| Compound | Symmetry | Case | Method | Remark | ΔE_f [eV] |
|---|---|---|---|---|---|
| Y3AsTe2 | P-3m1, #164 | V(As)^0 center, 54-atom cell, from the pure elements | r²SCAN | - | 4.5 |
| inverse spinel nickel manganite | Imma, #74 | V(O)^0 center (next to 2 Mn and 2 Ni), 28-atom cell, from the pure elements | BLYP | doubtful: it includes the strain energy of another functional's geometry | 3.2 |
| In3Ga5Te4Se4 | Pm | neutral In-on-Ga antisite (next to 1 Ga and 3 Se), 32-atom cell, from the pure elements | r2SCAN+D4 | - | -0.1 |
| Si2CGe | Pmc21, #26 | V(Si)^0 center (site 2 of 4), 32-atom cell, from the pure elements | r²SCAN | - | 1.8 |
| Sc2BiSe | R3m, #160 | V(Sc)^0 center (site 2 of 2), 28-atom cell, from the pure elements | GGA-PBEsol | - | 2.0 |
| VPO5 (vanadyl phosphate) | - | neutral vanadium antisite on the phosphorus site in a sheet, 28-atom cell, from the pure elements | HSE | doubtful | 0.1 |
| TaMoCN | P3m1, #156 | N(i)^0 center, 32-atom cell, from the pure elements | PET-OMAD-S (machine-learned potential) | - | 3.6 |
| ordered Cd0.75Hg0.25Te | Pmm2, #25 | Cd(Hg)^0 center, 32-atom cell, from the pure elements | GGA-PBEsol | - | -0.5 |
| ordered GeHf0.5Ti0.5O3 | R3m, #160 | V(Ge)^0 center (site 2 of 2), 40-atom cell, from the pure elements | GGA-PBEsol | - | 1.6 |
| Ba2Ga3Si | P-6m2, #187 | V(Ga)^0 center (site 1 of 3), 24-atom cell, from the pure elements | LDA | doubtful: it includes the strain energy of another functional's geometry | 1.7 |
| ordered Hf0.5Ti0.5SeTe | P-3m1, #164 | V(Te)^0 center, 54-atom cell, from the pure elements | r²SCAN | doubtful: it includes the strain energy of another functional's geometry | 2.7 |
| TiNb14Al | P4/mmm | neutral Nb vacancy (site 2 of 5), 32-atom cell, from the pure elements | GGA-PBEsol | - | 2.1 |
| BaMg11Zn | P-1, #2 | Zn(Mg)^0 center (next to 2 Ba, 9 Mg and 1 Zn), 26-atom cell, from the pure elements | vdW-DF3-opt1 | doubtful: it includes the strain energy of another functional's geometry | 0.0 |
| Ta7Mo | R-3m | neutral Ta-on-Mo antisite, 32-atom cell, Mo-rich | PET-MAD-S 1.6 (machine-learned potential) | - | 0.4 |
| Zr5NbCN5 | P4/mmm | neutral Nb-on-Zr antisite (next to 1 C and 5 N), 48-atom cell, from the pure elements | r2SCAN+D3(BJ) | - | 1.6 |
| Fe8Pt3Ni | Pmmm, #47 | V(Ni)^0 center, 48-atom cell, from the pure elements | r²SCAN | - | 1.7 |